First-principles data

Crystal; Space group; Case; Method; Cell length a [Å]; b-axis length [Å]; Unit-cell parameter c [Å]; Average distance from the dopant site to its 4 nearest neighbors [Å]; Relative change in mean atomic volume [%]
titanium selenide Ti5Se8; C2/m; substitutional bromine impurity at the selenium site (BrSe) (site 3 of 3), 1/16 substitution; r2SCAN; 12.07; 7.259; 8.613; 2.754; 0.792